DFT results

crystal	space group	case	method	remark	result
CoGePd(100)	P4/nmm	t_film = 5.4 Å	optB88-vdW	doubtful: it includes the strain energy of another functional's geometry	surface energy σ 1.8 J/m^2
CoMn2(001)	Fmmm	t_film = 12.0 Å	GGA-PBEsol	-	calculated band gap 0.0 eV